Relaxed structures from a DFT study of an N vacancy near the interface of Si3N4 on GaN(1-100)

They can include metastable forms and reference structures, such as a clean host or a free molecule. Learned potentials proposed many of the starting structures, and made any amorphous part.

A periodic cell (Ga80H18N149Si50, charge -1), relaxed in r2SCAN:
297
Lattice="12.7344 0 0 0 10.3688 0 -0.7444 -0.0573 24.4299" pbc="T T T"
H 7.779 9.894 0.011
Ga 4.708 2.445 0.086
Ga 7.809 2.558 0.479
Ga 10.998 2.435 0.551
N 1.447 9.628 0.589
Ga 1.545 2.55 0.678
N 1.48 4.586 0.7
N 10.901 9.668 0.694
N 10.928 4.446 0.804
N 7.712 4.554 0.827
Ga 4.696 7.663 0.765
N 4.794 9.62 0.823
Ga 1.359 7.695 0.866
Ga 7.797 7.685 1.032
Ga 10.92 7.702 0.95
N 7.829 9.633 0.996
N 3.179 1.937 1.539
N 6.237 1.985 1.499
Ga 12.597 10.339 1.521
N 9.393 1.932 1.552
N 12.604 1.924 1.561
Ga 3.254 5.123 1.6
N 3.03 7.108 1.625
Ga 3.119 10.339 1.579
Ga 9.412 -0.002 1.743
Ga 6.239 0.053 1.747
Ga 5.941 5.098 1.685
Ga 12.588 5.132 1.694
Ga 9.338 5.104 1.788
N 6.173 7.054 1.813
N 12.519 7.092 1.837
N 9.377 7.049 1.903
Ga 12.577 2.538 3.436
Ga 3.086 2.561 3.396
Ga 6.207 2.571 3.391
N 3.026 9.699 3.428
N 12.572 9.712 3.416
Ga 9.384 2.543 3.45
N 3.014 4.509 3.486
N 6.18 4.498 3.548
N 12.558 4.487 3.518
Ga 3.02 7.734 3.479
N 9.368 4.478 3.588
Ga 6.166 7.749 3.586
Ga 12.549 7.753 3.605
N 6.206 9.713 3.558
N 9.406 9.702 3.558
Ga 9.373 7.741 3.662
N 1.459 1.923 4.35
N 4.635 1.923 4.39
N 7.79 1.923 4.384
N 10.988 1.917 4.392
Ga 1.434 5.136 4.403
Ga 4.586 5.136 4.443
N 1.438 7.1 4.437
Ga 1.435 10.342 4.352
Ga 4.593 10.346 4.411
Ga 7.795 10.347 4.447
Ga 11.013 10.339 4.42
Ga 7.754 5.142 4.455
Ga 10.975 5.133 4.461
N 4.569 7.098 4.465
N 7.754 7.099 4.508
N 10.973 7.089 4.528
Ga 1.428 2.552 6.214
Ga 4.608 2.562 6.237
Ga 7.776 2.558 6.243
N 1.413 9.694 6.206
N 4.575 9.7 6.246
Ga 10.972 2.545 6.252
N 1.413 4.504 6.258
N 4.586 4.511 6.287
N 7.76 4.504 6.293
N 10.953 4.493 6.297
Ga 1.415 7.735 6.265
Ga 4.573 7.744 6.285
Ga 7.752 7.74 6.319
Ga 10.951 7.73 6.334
N 7.782 9.695 6.267
N 10.987 9.688 6.259
Ga 6.177 10.345 7.144
N -0.158 1.907 7.177
N 3.01 1.924 7.173
N 6.188 1.929 7.195
N 9.374 1.912 7.178
Ga -0.178 5.125 7.191
Ga 2.996 5.144 7.199
Ga 6.173 5.148 7.215
Ga 9.347 5.129 7.213
N -0.175 7.082 7.195
N 2.988 7.098 7.202
N 6.157 7.104 7.222
N 9.342 7.084 7.224
Ga -0.155 10.323 7.171
Ga 2.984 10.339 7.157
Ga 9.382 10.328 7.157
Ga -0.171 2.521 9.038
Ga 9.363 2.537 9.035
Ga 3.003 2.571 9.019
N -0.194 4.472 9.027
N 2.998 4.519 9.046
Ga -0.217 7.713 9.017
Ga 2.973 7.745 9.021
N -0.162 9.669 9.01
N 2.98 9.701 8.995
N 6.169 9.712 8.958
N 9.36 9.667 8.97
Ga 6.183 2.579 9.051
N 6.165 4.522 9.054
N 9.312 4.484 9.053
Ga 9.304 7.712 9.053
Ga 6.151 7.756 9.05
Ga 4.587 0.02 9.857
Ga 10.925 5.077 9.939
N 10.912 7.031 9.907
N 1.372 7.078 9.921
Ga 7.771 10.336 9.86
Ga 10.952 10.273 9.895
N 1.438 1.896 9.983
N 7.779 1.929 9.988
N 10.965 1.859 9.958
N 4.574 1.978 9.998
Ga 1.391 5.118 9.952
Ga 7.729 5.138 10.032
Ga 4.591 5.161 9.997
N 4.552 7.114 9.958
N 7.711 7.09 10.013
Ga 1.414 10.311 9.977
N 7.76 9.667 11.627
N 4.626 9.769 11.632
N 10.895 4.376 11.742
Ga 10.832 7.625 11.728
Ga 1.294 7.723 11.72
N 10.951 9.567 11.676
Ga 10.973 2.435 11.82
Ga 1.462 2.508 11.83
N 1.4 4.452 11.775
Ga 4.493 7.81 11.755
N 1.432 9.681 11.839
Ga 7.806 2.573 11.853
Ga 4.569 2.654 11.864
N 7.661 4.525 11.893
N 4.604 4.6 11.859
Ga 7.652 7.741 11.871
Ga 6.239 0.03 12.554
N 6.178 1.952 12.646
N -0.304 6.939 12.593
Ga 9.36 10.116 12.617
N -0.096 1.843 12.748
Ga -0.243 4.941 12.698
Ga 2.94 5.157 12.74
N 9.274 6.917 12.726
N 2.854 7.092 12.669
Ga -0.228 10.233 12.748
Ga 3.142 10.325 12.75
N 9.384 1.703 12.794
Ga 9.329 4.93 12.789
N 6.002 7.353 12.905
N 3.034 1.911 12.979
Ga 6.109 5.276 13.015
H 6.173 2.142 13.651
N 3.831 9.156 14.127
H 11.932 9.904 14.128
Si 2.648 7.976 14.189
N 8.942 9.162 14.192
N -0.377 4.04 14.346
Si -0.313 7.397 14.257
Si 5.446 8.539 14.338
N 9.282 3.839 14.373
N 3.143 4.333 14.385
Si 9.262 7.504 14.408
N 6.374 9.946 14.388
Si 9.572 2.151 14.526
Si -0.126 2.386 14.455
N 1.03 8.444 14.565
Si 2.894 2.657 14.653
N 5.982 4.952 14.938
N 10.868 7.487 14.921
N 11.163 1.759 15.137
Si 7.884 9.987 15.219
N 1.371 2.19 15.392
N 0.272 6.269 15.378
N 8.4 6.279 15.414
Si 4.435 4.425 15.507
H 11.182 0.849 15.583
N 2.833 7.124 15.632
N 8.589 1.17 15.657
N 5.56 7.534 15.707
N 4.236 2.671 15.843
Si -0.398 4.828 15.849
Si 9.147 4.653 15.851
H 10.925 7.283 15.912
Si 6.74 6.231 15.978
Si 1.238 7.44 16.056
H 7.297 3.465 16.394
N 10.74 4.873 16.527
Si 4.154 7.121 16.629
H 6.779 8.6 16.626
N 7.726 8.975 16.578
N 2.136 0.155 16.831
N 8.203 3.509 16.863
N 4.179 5.374 16.952
Si 1.558 1.799 17.145
H 1.574 4.874 17.082
N 0.626 4.534 17.229
Si 8.595 1.836 17.325
Si 4.368 2.284 17.525
N 0.675 8.032 17.505
N 6.65 6.117 17.727
Si 0.95 9.735 17.776
N 3.724 8.203 17.927
N 11.959 9.981 17.901
N 4.716 0.638 18.036
H 9.795 9.574 17.997
Si 3.346 9.912 18.017
Si 10.787 5.377 18.14
Si 8.364 9.348 18.1
N 2.79 2.53 18.169
Si 5.322 5.143 18.21
N 7.653 0.612 18.327
N 0.181 2.05 18.268
N 10.045 2.11 18.298
N 10.738 7.087 18.333
N 5.451 3.361 18.403
Si 11.968 8.242 18.439
Si 11.463 1.078 18.703
Si 0.362 3.757 18.736
H 2.388 6.198 18.864
N 9.271 5.092 18.976
Si 6.114 0.287 19.075
N 8.119 7.941 19.128
N 11.551 4.265 19.239
N 1.993 9.888 19.154
Si 3.414 7.142 19.303
Si 6.414 7.37 19.324
Si 9.945 3.514 19.426
Si 9.341 6.798 19.403
N 4.917 6.308 19.451
N 5.854 9.014 19.489
Si 2.737 2.88 19.9
N 1.599 4.221 19.908
H 7.555 4.28 19.867
N -0.202 8.384 20.038
Si 5.725 2.881 20.074
H 5.059 9.041 20.127
N 11.069 0.506 20.377
N 5.995 1.204 20.53
Si 1.429 8.982 20.452
N 7.061 3.784 20.605
N 2.801 7.943 20.729
N 4.22 3.15 20.793
N 2.017 1.761 20.946
N 9.517 2.851 20.974
H 12.079 3.408 20.962
N 9.805 6.806 21.035
Si 11.862 9.527 21.146
H 10.485 6.057 21.193
H 2.687 1.097 21.313
H 7.135 6.3 21.35
N 6.49 7.094 21.255
Si 1.947 5.107 21.415
Si 10.676 1.741 21.587
N -0.606 2.615 21.594
N 3.599 5.365 21.71
N 0.679 9.796 21.781
Si 8.07 3.22 21.9
Si 0.992 2.385 22.141
Si 4.994 6.249 22.201
Si 5.936 0.931 22.28
Si 4.247 3.895 22.428
N 1.327 6.447 22.387
Si 2.662 7.606 22.44
Si 9.825 7.778 22.41
H 11.697 3.92 22.521
N 11.001 9.024 22.505
N 1.414 3.985 22.585
Si 7.007 8.253 22.581
N 8.565 8.982 22.671
N 5.857 9.534 22.691
N 5.704 4.816 22.799
N 7.124 2.087 22.917
N 11.595 4.862 22.929
N 8.542 4.531 22.964
N 2.639 9.222 23.124
N 4.447 1.064 23.189
N 10.201 1.296 23.21
N 4.175 7.325 23.269
Si 0.5 5.222 23.439
Si 9.89 9.996 23.395
Si 1.192 10.131 23.36
N 1.024 1.442 23.542
Si 4.249 9.759 23.493
Si 10.067 5.126 23.633
Si 7.091 5.233 23.679
N 7.009 6.956 23.722
N 9.975 6.792 23.756
H 0.061 6.793 24.069

A periodic cell (Ga80H18N149Si50, charge -1), relaxed in r2SCAN:
297
Lattice="12.7344 0 0 0 10.3688 0 -0.7444 -0.0573 24.4299" pbc="T T T"
Ga 4.641 2.528 0.151
Ga 10.929 2.451 0.543
Ga 7.727 2.614 0.452
N 1.439 9.598 0.631
Ga 1.511 2.531 0.663
N 1.387 4.583 0.724
N 7.553 4.624 0.724
N 10.843 9.683 0.7
N 10.797 4.463 0.792
N 4.735 9.656 0.823
Ga 1.294 7.678 0.933
Ga 4.511 7.693 0.927
Ga 10.829 7.711 0.939
Ga 7.68 7.73 0.962
N 7.756 9.679 0.962
N 12.548 1.931 1.543
N 6.174 2.032 1.509
N 9.313 1.965 1.537
Ga 12.552 10.341 1.508
Ga 3.062 0.001 1.633
N 3.124 1.97 1.593
Ga 9.341 0.025 1.725
Ga 9.194 5.145 1.74
Ga 12.479 5.141 1.694
Ga 3.15 5.205 1.716
Ga 6.184 0.092 1.753
Ga 5.846 5.184 1.768
N 12.412 7.099 1.849
N 2.881 7.153 1.845
N 6.102 7.132 1.863
N 9.259 7.087 1.869
Ga 3.02 2.595 3.44
Ga 6.151 2.612 3.409
Ga 9.321 2.579 3.435
Ga 12.519 2.559 3.427
N 12.522 9.735 3.42
N 12.483 4.509 3.525
N 2.978 9.749 3.489
N 9.345 9.733 3.547
N 2.933 4.531 3.572
N 6.128 4.536 3.597
N 9.284 4.518 3.556
Ga 2.926 7.789 3.62
Ga 6.115 7.8 3.626
Ga 9.294 7.77 3.638
Ga 12.473 7.775 3.615
N 6.154 9.764 3.573
Ga 1.369 0.009 4.378
Ga 4.551 0.025 4.445
Ga 10.954 -0.003 4.409
N 10.925 1.946 4.384
N 1.387 1.954 4.374
N 4.586 1.966 4.418
N 7.739 1.961 4.393
Ga 1.345 5.168 4.442
Ga 10.894 5.163 4.446
Ga 7.748 0.017 4.455
Ga 4.526 5.177 4.484
Ga 7.704 5.183 4.479
N 1.331 7.128 4.514
N 4.52 7.14 4.524
N 7.702 7.137 4.538
N 10.889 7.119 4.529
Ga 1.376 2.585 6.232
Ga 10.925 2.576 6.246
N 1.367 9.727 6.235
Ga 4.567 2.601 6.259
Ga 7.736 2.594 6.251
N 1.357 4.534 6.296
N 4.544 4.547 6.326
N 7.721 4.538 6.317
N 10.901 4.526 6.295
Ga 1.347 7.769 6.319
Ga 4.535 7.781 6.333
Ga 7.714 7.777 6.342
Ga 10.896 7.76 6.336
N 4.539 9.737 6.278
N 7.743 9.732 6.28
N 10.943 9.719 6.258
Ga -0.205 -0.013 7.183
Ga 2.943 0.004 7.175
Ga 6.144 0.012 7.163
Ga 9.345 -0.008 7.163
N -0.211 1.939 7.187
N 9.334 1.945 7.187
N 2.965 1.958 7.187
N 6.152 1.965 7.212
Ga 2.949 5.178 7.222
Ga 6.136 5.184 7.238
Ga 9.308 5.163 7.228
Ga 12.499 5.156 7.206
N 2.938 7.133 7.236
N 12.491 7.112 7.231
N 6.124 7.139 7.258
N 9.3 7.117 7.251
Ga -0.202 2.553 9.043
Ga 2.974 2.603 9.029
Ga 9.337 2.57 9.04
N -0.223 4.503 9.046
Ga -0.254 7.744 9.046
Ga 2.943 7.776 9.05
N -0.19 9.7 9.026
N 2.953 9.732 9.014
N 6.146 9.745 8.979
N 9.338 9.7 8.98
Ga 6.158 2.612 9.062
N 2.973 4.55 9.07
N 9.289 4.517 9.071
N 6.142 4.554 9.078
Ga 9.28 7.745 9.075
Ga 6.128 7.79 9.079
Ga 7.751 0 9.87
Ga 4.561 0.051 9.868
N 1.341 7.108 9.949
N 10.882 7.062 9.944
Ga 10.927 10.306 9.905
N 1.41 1.924 9.989
N 10.938 1.891 9.967
N 4.548 2.009 10.007
N 7.756 1.962 9.997
Ga 1.366 5.148 9.967
Ga 10.902 5.11 9.956
Ga 4.569 5.192 10.017
Ga 7.707 5.172 10.045
N 4.527 7.144 9.984
N 7.69 7.123 10.042
Ga 1.389 10.34 9.989
N 7.753 9.699 11.639
N 4.611 9.793 11.642
N 10.942 9.598 11.687
Ga 1.452 2.536 11.83
Ga 10.968 2.468 11.822
N 10.895 4.41 11.759
N 1.398 4.481 11.79
Ga 1.288 7.746 11.75
Ga 10.828 7.656 11.762
Ga 4.482 7.835 11.779
Ga 7.795 2.609 11.856
Ga 4.561 2.686 11.865
N 4.603 4.633 11.885
N 7.657 4.561 11.908
Ga 7.648 7.775 11.894
N 1.427 9.702 11.854
Ga 6.221 0.063 12.543
N 6.169 1.984 12.648
N -0.309 6.972 12.638
Ga 9.354 10.156 12.618
N -0.102 1.857 12.745
Ga -0.241 4.97 12.711
N 2.849 7.114 12.703
Ga -0.235 10.255 12.745
Ga 3.132 -0.025 12.763
N 9.378 1.743 12.789
Ga 9.328 4.969 12.792
Ga 2.937 5.179 12.766
N 9.27 6.952 12.768
N 5.998 7.383 12.93
N 3.03 1.936 12.97
Ga 6.119 5.309 13.034
H 6.159 2.164 13.655
N 3.836 9.179 14.147
H 11.97 9.893 14.134
Si 2.665 7.993 14.229
N 8.963 9.209 14.207
N -0.315 4.04 14.347
Si -0.3 7.427 14.306
N 9.296 3.885 14.372
N 3.162 4.349 14.413
Si 9.28 7.552 14.444
Si 5.451 8.565 14.352
N 6.366 9.983 14.37
Si 9.578 2.195 14.51
Si -0.106 2.38 14.454
Si 2.911 2.661 14.64
N 1.054 8.455 14.625
N 6.025 4.996 14.977
N 10.881 7.526 14.973
N 11.165 1.778 15.125
Si 7.872 10.048 15.185
N 1.403 2.132 15.385
N 0.285 6.283 15.417
Si 4.482 4.417 15.51
N 8.43 6.326 15.483
H 11.169 0.861 15.557
N 8.579 1.234 15.628
N 2.876 7.136 15.675
N 5.575 7.572 15.738
N 4.281 2.646 15.787
Si -0.365 4.821 15.845
Si 9.179 4.684 15.857
Si 6.769 6.31 16.02
H 10.935 7.3 15.96
Si 1.277 7.433 16.097
H 7.333 3.506 16.449
N 10.775 4.847 16.515
N 7.686 9.041 16.54
Si 4.197 7.105 16.672
H 6.708 8.81 16.69
N 2.219 0.082 16.896
N 8.254 3.558 16.884
N 4.272 5.362 16.97
Si 1.617 1.726 17.128
H 1.582 4.837 17.107
N 0.638 4.479 17.219
Si 8.653 1.879 17.305
Si 4.433 2.222 17.453
N 0.806 7.991 17.582
H 9.909 9.756 17.558
N 6.633 6.241 17.864
Si 8.539 9.452 17.942
Si 1.046 9.693 17.875
N 4.794 0.574 17.991
N 12.049 9.916 17.953
N 2.855 2.493 18.12
Si 10.86 5.323 18.131
N 3.849 8.088 18.054
Si 3.437 9.825 18.089
N 5.619 3.275 18.231
Si 5.391 5.078 18.223
N 7.745 0.651 18.303
N 0.23 1.97 18.25
N 10.1 2.098 18.29
N 10.917 7.015 18.314
Si 12.098 8.183 18.493
Si 11.5 1.016 18.716
Si 0.355 3.665 18.701
H 2.361 6.156 18.821
N 8.473 8.059 18.948
Si 6.207 0.257 19.012
N 9.335 5.118 18.988
N 11.578 4.2 19.239
N 2.111 9.814 19.245
Si 6.868 7.482 19.267
Si 9.969 3.503 19.434
Si 9.547 6.829 19.401
Si 3.424 6.99 19.38
N 6.051 8.982 19.405
N 4.797 5.881 19.663
Si 2.768 2.867 19.841
Si 5.789 2.776 19.915
N 1.551 4.119 19.876
H 7.552 4.298 19.861
N -0.116 8.345 20.095
H 5.357 8.912 20.147
N 11.058 0.426 20.371
N 5.98 1.161 20.477
N 4.306 3.316 20.494
Si 1.529 8.891 20.549
N 6.997 3.804 20.563
N 2.845 7.778 20.807
N 2.168 1.78 20.995
N 9.478 2.826 20.963
H -0.621 3.328 21.02
N 10.012 6.874 21.013
N 6.934 7.175 20.988
Si 4.754 4.87 21.077
H 10.739 6.179 21.205
Si 11.914 9.488 21.188
H 7.127 6.223 21.265
H 2.889 1.205 21.42
Si 1.685 4.928 21.408
Si 10.639 1.684 21.57
N -0.592 2.47 21.557
N 3.293 5.315 21.789
N 0.743 9.764 21.82
Si 8.018 3.216 21.894
Si 1.005 2.248 22.16
Si 5.881 0.946 22.26
N 1.064 6.321 22.276
Si 9.821 7.808 22.398
Si 6.968 8.225 22.43
Si 2.657 7.156 22.468
H 11.555 3.811 22.563
N 1.242 3.865 22.646
N 5.54 4.83 22.632
N 8.542 9.002 22.636
N 11.012 9.045 22.551
N 5.762 9.515 22.62
N 7.089 2.071 22.888
N 8.406 4.583 22.899
N 11.45 4.761 22.933
N 2.716 8.968 23.137
N 4.397 1.139 23.184
N 10.145 1.304 23.203
Si 3.95 4.894 23.428
Si 0.354 5.139 23.444
Si 1.279 9.99 23.406
Si 9.848 10.003 23.395
Si 6.909 5.317 23.542
Si 4.181 9.821 23.486
N 1.115 1.328 23.575
Si 9.933 5.129 23.611
N 6.865 7.018 23.646
N 9.916 6.797 23.735
N 3.534 6.539 23.853
H 0.118 6.804 24.086
H 6.972 9.878 24.406

A periodic cell (Ga80H18N149Si50, net moment 1 μB), relaxed in r2SCAN:
297
Lattice="12.7344 0 0 0 10.3688 0 -0.7444 -0.0573 24.4299" pbc="T T T"
Ga 4.659 2.452 0.268
Ga 7.753 2.597 0.445
Ga 10.934 2.444 0.531
N 1.436 9.606 0.63
Ga 1.496 2.516 0.658
N 1.348 4.579 0.714
N 7.607 4.617 0.715
N 10.844 9.687 0.696
N 10.806 4.462 0.777
N 4.735 9.661 0.835
Ga 1.277 7.695 0.923
Ga 4.519 7.713 0.943
Ga 10.83 7.72 0.933
Ga 7.699 7.733 0.955
N 7.761 9.675 0.965
N 12.549 1.93 1.544
N 6.2 2.021 1.529
N 9.322 1.962 1.536
Ga 12.546 10.341 1.514
N 3.122 1.96 1.591
Ga 3.051 10.354 1.637
Ga 9.349 0.023 1.73
Ga 9.235 5.146 1.744
Ga 12.448 5.145 1.696
Ga 2.959 5.216 1.702
Ga 6.197 0.075 1.769
Ga 6.019 5.186 1.755
N 2.88 7.144 1.832
N 12.411 7.101 1.848
N 6.105 7.116 1.859
N 9.266 7.086 1.871
Ga 3.024 2.576 3.444
Ga 6.162 2.593 3.427
Ga 9.329 2.572 3.438
Ga 12.519 2.554 3.43
N 12.524 9.731 3.419
N 2.948 4.525 3.521
N 12.486 4.505 3.519
N 2.978 9.739 3.485
N 9.348 9.729 3.547
N 6.125 4.527 3.562
N 9.291 4.512 3.553
Ga 2.927 7.783 3.624
Ga 6.121 7.791 3.636
Ga 9.301 7.767 3.643
Ga 12.473 7.773 3.619
N 6.159 9.75 3.578
Ga 1.369 0.002 4.383
Ga 4.553 0.013 4.45
Ga 10.957 -0.008 4.417
N 10.93 1.941 4.384
N 1.394 1.951 4.368
N 4.59 1.958 4.414
N 7.747 1.953 4.396
Ga 1.345 5.162 4.441
Ga 7.756 0.008 4.464
Ga 4.53 5.177 4.468
Ga 7.714 5.176 4.482
Ga 10.899 5.157 4.458
N 1.335 7.119 4.506
N 4.521 7.133 4.516
N 7.706 7.127 4.534
N 10.892 7.113 4.529
Ga 1.381 2.575 6.237
N 1.37 9.72 6.231
Ga 4.57 2.591 6.265
Ga 7.741 2.583 6.26
Ga 10.929 2.568 6.252
N 1.368 4.526 6.28
N 4.546 4.54 6.301
N 7.72 4.529 6.306
N 10.905 4.518 6.294
Ga 1.35 7.762 6.321
Ga 4.538 7.773 6.336
Ga 7.718 7.769 6.347
Ga 10.899 7.754 6.342
N 4.542 9.728 6.275
N 7.747 9.723 6.28
N 10.947 9.712 6.258
Ga 2.945 -0.004 7.179
Ga 6.147 0.004 7.167
Ga 9.349 -0.016 7.169
N -0.205 1.932 7.184
N 9.339 1.937 7.187
N 2.969 1.95 7.184
N 6.154 1.957 7.209
Ga 12.506 5.149 7.207
Ga 2.956 5.172 7.219
Ga 6.136 5.177 7.236
Ga 9.31 5.156 7.231
N 2.942 7.125 7.23
N 9.303 7.109 7.248
N 12.497 7.104 7.227
Ga -0.201 10.348 7.188
N 6.125 7.13 7.253
Ga -0.197 2.545 9.047
Ga 2.978 2.595 9.033
Ga 9.341 2.563 9.045
N -0.217 4.496 9.039
Ga -0.251 7.737 9.048
N -0.187 9.692 9.024
N 2.956 9.724 9.011
N 6.149 9.737 8.977
N 9.341 9.692 8.98
Ga 6.161 2.605 9.066
N 2.978 4.543 9.062
N 6.143 4.547 9.07
N 9.291 4.51 9.067
Ga 9.282 7.738 9.078
Ga 2.946 7.769 9.052
Ga 6.131 7.783 9.081
Ga 4.563 0.044 9.87
Ga 7.754 -0.007 9.872
N 1.345 7.101 9.946
N 10.885 7.055 9.941
Ga 10.93 10.299 9.908
N 1.413 1.918 9.988
N 10.943 1.884 9.965
N 4.551 2.002 10.006
N 7.759 1.955 9.996
Ga 1.371 5.142 9.966
Ga 10.906 5.103 9.954
Ga 4.572 5.186 10.018
Ga 7.708 5.165 10.045
N 4.53 7.138 9.981
N 7.692 7.116 10.039
Ga 1.392 10.333 9.992
N 7.756 9.692 11.638
N 4.613 9.787 11.641
N 10.945 9.592 11.687
Ga 1.455 2.53 11.831
Ga 10.972 2.462 11.823
N 10.898 4.405 11.755
N 1.402 4.475 11.787
Ga 1.291 7.741 11.75
Ga 10.83 7.65 11.762
Ga 4.485 7.829 11.78
Ga 7.798 2.604 11.858
Ga 4.564 2.68 11.868
N 4.606 4.627 11.883
N 7.659 4.556 11.905
Ga 7.65 7.769 11.895
N 1.429 9.697 11.853
Ga 6.223 0.058 12.543
N 6.172 1.979 12.648
N -0.306 6.967 12.634
Ga 9.357 10.151 12.619
N -0.099 1.853 12.745
Ga -0.238 4.966 12.709
N 2.851 7.109 12.702
Ga -0.232 10.25 12.747
Ga 3.135 -0.029 12.764
N 9.381 1.739 12.788
Ga 9.331 4.965 12.79
Ga 2.939 5.175 12.764
N 9.271 6.948 12.767
N 6 7.377 12.931
N 3.033 1.932 12.971
Ga 6.121 5.306 13.036
H 6.162 2.157 13.654
N 3.839 9.175 14.145
H 11.968 9.892 14.136
Si 2.668 7.989 14.227
N 8.964 9.207 14.208
N -0.313 4.039 14.346
Si -0.298 7.424 14.302
N 9.298 3.884 14.371
N 3.165 4.348 14.412
Si 9.281 7.55 14.443
Si 5.453 8.563 14.353
N 6.368 9.98 14.37
Si 9.58 2.194 14.509
Si -0.106 2.379 14.454
Si 2.913 2.66 14.641
N 1.056 8.454 14.62
N 6.026 4.996 14.981
N 10.883 7.522 14.969
N 11.167 1.777 15.125
Si 7.874 10.047 15.185
N 1.404 2.136 15.386
N 0.288 6.283 15.416
H 11.17 0.856 15.55
Si 4.482 4.418 15.511
N 8.431 6.326 15.487
N 8.579 1.234 15.628
N 2.877 7.138 15.678
N 5.577 7.573 15.742
N 4.281 2.647 15.792
Si -0.362 4.821 15.844
Si 9.181 4.684 15.855
Si 6.77 6.31 16.022
H 10.938 7.298 15.956
Si 1.277 7.436 16.093
H 7.333 3.509 16.439
N 10.777 4.846 16.515
N 7.687 9.045 16.544
Si 4.198 7.108 16.674
H 6.71 8.809 16.689
N 2.224 0.091 16.894
N 8.251 3.562 16.882
N 4.271 5.365 16.973
Si 1.619 1.735 17.127
H 1.585 4.849 17.107
N 0.642 4.489 17.223
Si 8.649 1.883 17.3
Si 4.432 2.227 17.456
N 0.804 7.999 17.576
H 9.909 9.762 17.565
N 6.628 6.247 17.876
Si 8.537 9.459 17.944
Si 1.044 9.701 17.863
N 12.048 9.926 17.947
N 4.792 0.581 18.004
N 2.854 2.501 18.125
Si 10.863 5.328 18.127
N 3.85 8.091 18.059
Si 3.435 9.83 18.089
N 5.617 3.279 18.239
Si 5.387 5.082 18.229
N 7.744 0.658 18.308
N 0.232 1.98 18.253
N 10.099 2.105 18.285
N 10.914 7.021 18.31
Si 12.093 8.193 18.481
Si 11.5 1.028 18.706
Si 0.359 3.676 18.703
H 2.345 6.169 18.828
Si 6.209 0.262 19.016
N 9.335 5.122 18.983
N 8.47 8.067 18.955
N 11.579 4.205 19.243
N 2.105 9.822 19.241
Si 6.868 7.491 19.266
Si 9.966 3.509 19.422
Si 9.545 6.833 19.393
Si 3.419 6.992 19.38
N 6.049 8.989 19.411
N 4.78 5.87 19.673
Si 2.765 2.869 19.842
Si 5.784 2.777 19.916
N 1.555 4.13 19.891
H 7.531 4.317 19.874
N -0.128 8.351 20.088
H 5.334 8.913 20.131
N 11.06 0.442 20.367
N 5.987 1.167 20.489
N 4.301 3.304 20.509
Si 1.514 8.898 20.534
N 6.978 3.821 20.577
N 2.838 7.791 20.806
N 2.143 1.784 20.986
N 9.47 2.829 20.953
H -0.624 3.319 20.983
N 9.997 6.874 21.011
N 6.913 7.183 20.991
Si 4.761 4.854 21.085
H 10.721 6.178 21.202
Si 11.903 9.497 21.177
H 7.153 6.239 21.265
H 2.824 1.139 21.366
Si 1.706 4.939 21.419
Si 10.634 1.693 21.565
N -0.605 2.495 21.574
N 3.31 5.315 21.816
N 0.732 9.766 21.814
Si 8.021 3.22 21.885
Si 0.996 2.264 22.158
Si 5.883 0.965 22.268
N 1.08 6.335 22.288
Si 9.812 7.815 22.39
Si 6.957 8.236 22.425
H 11.56 3.829 22.528
Si 2.645 7.221 22.468
N 11.003 9.052 22.543
N 8.532 9.009 22.639
N 5.752 9.534 22.634
N 1.254 3.876 22.661
N 5.542 4.822 22.662
N 7.098 2.079 22.895
N 8.416 4.589 22.886
N 11.451 4.776 22.915
N 2.709 9.014 23.13
N 4.408 1.169 23.225
N 10.142 1.31 23.201
Si 3.977 5.011 23.441
Si 0.343 5.152 23.426
Si 1.263 10.008 23.395
Si 9.842 10.009 23.389
Si 6.935 5.323 23.531
Si 4.18 9.842 23.497
N 1.095 1.338 23.571
Si 9.938 5.139 23.597
N 6.864 7.021 23.645
N 9.91 6.804 23.733
N 3.564 6.633 23.836
H 0.108 6.809 24.083
H 6.97 9.875 24.409
